First-principles data

When Br12K4Mn3Tl (#229) is calculated with r²SCAN+U+rVV10, the occupied Mn 3d band centre relative to the VBM is -3.77 eV, the 4p orbital population per Br atom (occupied states) is 5.6 and the occupied Br 4p band centre relative to the VBM is -2.32 eV.

When Ac2H2SSe (#164) is calculated with DFT-r2SCAN, the occupied Se 4p band centre relative to the VBM is -1.03 eV, the 3p orbital population per S atom (occupied states) is 4.6 and the occupied S 3p band centre relative to the VBM is -1.41 eV.